We ran DFT-r2SCAN on the (112) surface of tetragonal B2 C1 S1 in I-42d (remark: may be polar) and found that its surface energy per unit area is 1.93 J m⁻².